When N2U (#225) is calculated with DFT (r2SCAN), the density is 12.12 g/cm³ and the cohesive energy is 6.57 eV/atom. Measurements on N2U (Fm-3m) find a density of 11.799 g/cm³ (X-ray density).
When CsFeO2 (I-42d) is calculated with DFT (r2SCAN), the density is 4.99 g/cm³, the energy above competing phases is -126 meV/atom and the cohesive energy is 4.54 eV/atom.
We ran DFT (r2SCAN) on BiRhY (#216) and found that its density is 9.13 g/cm³, its energy above competing phases is 9 meV/atom, its cohesive energy is 4.79 eV/atom and its states at Fermi level is 0.95 per eV per atom.
When cubic Cl3CsSn (#221) is calculated with DFT (r2SCAN), the density is 3.45 g/cm³, the energy above competing phases is 27 meV/atom and the cohesive energy is 3.20 eV/atom. When Cl3CsSn (monoclinic, P21/c) is measured, the density is 3.46 g/cm³ (single crystal, X-ray density).
We ran DFT (r2SCAN) on Li3BiBr3Cl3 (P31m) and found that its density is 3.52 g/cm³, its energy above competing phases is 61 meV/atom and its cohesive energy is 3.01 eV/atom.
When CaCuH (#63) is calculated with DFT (r2SCAN), the density is 3.56 g/cm³, the energy above competing phases is 157 meV/atom, the cohesive energy is 3.01 eV/atom and the states at Fermi level is 0.22 per eV per atom.
When CsAgP2O6 (C2) is calculated with DFT (r2SCAN), the density is 3.69 g/cm³, the energy above competing phases is 22 meV/atom and the cohesive energy is 4.80 eV/atom.
We ran r2SCAN+rVV10 on Ca4NF5 (Immm) and found that its density is 3.04 g/cm³, its energy above competing phases is 44 meV/atom and its cohesive energy is 5.26 eV/atom.
We ran DFT (r2SCAN) on As2Cd (#98) and found that its density is 5.71 g/cm³, its energy above competing phases is -31 meV/atom and its cohesive energy is 2.42 eV/atom. In experiments on it, the density is 5.88 g/cm³ (tetragonal).
When Ge2LaPt (#63) is calculated with DFT (r2SCAN), the density is 9.39 g/cm³, the energy above competing phases is -27 meV/atom, the cohesive energy is 5.35 eV/atom and the states at Fermi level is 0.33 per eV per atom.
When AgBr2 (#12) is calculated with r2SCAN+D4, the density is 5.34 g/cm³ and the states at Fermi level is 0.67 per eV per atom.
When Hf2GaSb3 (P-4m2) is calculated with DFT (PBEsol), the density is 10.18 g/cm³ and the states at Fermi level is 0.36 per eV per atom.
When Mg2OsH6 (R-3) is calculated with DFT (r2SCAN), the density is 5.54 g/cm³ and the cohesive energy is 3.24 eV/atom.
We ran DFT (r2SCAN) on F10GeHg3Ti (#4) and found that its density is 5.97 g/cm³, its energy above competing phases is 7 meV/atom and its cohesive energy is 3.73 eV/atom.
We ran DFT (r2SCAN) on CsHg3Rb3 (#176) and found that its density is 4.45 g/cm³, its energy above competing phases is 16 meV/atom, its cohesive energy is 0.82 eV/atom and its states at Fermi level is 0.48 per eV per atom.
We ran DFT (r2SCAN) on CaCdK2P2 (#72) and found that its density is 2.85 g/cm³, its energy above competing phases is -8 meV/atom and its cohesive energy is 2.68 eV/atom.
We ran DFT (r2SCAN) on Ti2O3(OH)2·2H2O (Pmn21) and found that its density is 2.66 g/cm³, its energy above competing phases is 38 meV/atom and its cohesive energy is 4.80 eV/atom.
When B3NaO8W (#1) is calculated with DFT (r2SCAN), the density is 3.66 g/cm³ and the cohesive energy is 6.32 eV/atom.
When O2Se (#26) is calculated with r2SCAN+rVV10, the density is 3.96 g/cm³, the energy above competing phases is 51 meV/atom and the cohesive energy is 3.50 eV/atom. Measurements on O2Se (downeyite, P42/mbc) find a density of 4.15 g/cm³.
When Rb3V5O14 (P31m) is calculated with DFT (r2SCAN), the density is 3.50 g/cm³, the energy above competing phases is -15 meV/atom and the cohesive energy is 5.52 eV/atom.
When GeP2Sr (#122) is calculated with DFT (r2SCAN), the density is 3.80 g/cm³, the energy above competing phases is 63 meV/atom and the cohesive energy is 3.79 eV/atom.
When AlCu2RuSi (#63) is calculated with DFT (r2SCAN), the density is 7.71 g/cm³, the cohesive energy is 4.85 eV/atom and the states at Fermi level is 0.217 per eV per atom.
When K2Se3Zr (#12) is calculated with DFT (r2SCAN), the density is 3.20 g/cm³, the energy above competing phases is 82 meV/atom and the cohesive energy is 4.00 eV/atom.
We ran DFT (r2SCAN) on Sr2GaNbO6 (Fm-3m) and found that its density is 5.86 g/cm³, its energy above competing phases is -25 meV/atom and its cohesive energy is 5.96 eV/atom.
We ran r2SCAN+rVV10 on BrCuTe3Zn3 (#160) and found that its density is 5.53 g/cm³ and its cohesive energy is 2.73 eV/atom.
When Ga3LiNa2Te6 (#43) is calculated with r2SCAN+rVV10, the density is 4.43 g/cm³, the energy above competing phases is 29 meV/atom and the cohesive energy is 3.02 eV/atom.
When Ag2O6TaV (#26) is calculated with DFT (r2SCAN), the density is 7.60 g/cm³ and the cohesive energy is 5.55 eV/atom.
When BaCuS3Sc (#63) is calculated with r2SCAN+rVV10, the density is 4.50 g/cm³, the energy above competing phases is -76 meV/atom and the cohesive energy is 5.22 eV/atom.
We ran DFT (r2SCAN) on Ge3Tc2Th3 (#63) and found that its density is 10.52 g/cm³, its energy above competing phases is 144 meV/atom, its cohesive energy is 5.83 eV/atom and its states at Fermi level is 0.80 per eV per atom.
We ran DFT (r2SCAN) on GaNiTa4 (#124) and found that its density is 14.60 g/cm³, its energy above competing phases is -8 meV/atom, its cohesive energy is 6.84 eV/atom and its states at Fermi level is 0.50 per eV per atom.
We ran DFT (r2SCAN) on HfO4Zr (#18) and found that its density is 7.47 g/cm³, its energy above competing phases is 35 meV/atom and its cohesive energy is 7.64 eV/atom.
We ran DFT (r2SCAN) on PtSe8Tl7 (#225) and found that its density is 8.85 g/cm³, its energy above competing phases is 90 meV/atom, its cohesive energy is 2.85 eV/atom and its states at Fermi level is 0.66 per eV per atom.